Computed values

With r2SCAN, we obtain for a neutral vacant mercury site in hexagonal MgHgI₂ (space group P6₃/mmc, hexagonal) (32-atom cell) a computed max. energy gap near E_F of 3.139 eV and a computed E_LUMO − E_HOMO of 3.139 eV.